Calculated properties

ordered Hf0.75Zr0.25S2 in No. 166, +3.6% strain along the [1-100] axis, no transverse cell relaxation by HSE06+D3 → average electron effective mass 0.52 m₀
BaPb2Te3 in No. 164 by SCAN+rVV10 → average electron effective mass 0.19 m₀
AgAuSnO2 in No. 15 by mBJ → average electron effective mass 0.50 m₀
CsMg2Ca2As3 in No. 47 by DFT (PBEsol) → average electron effective mass 0.17 m₀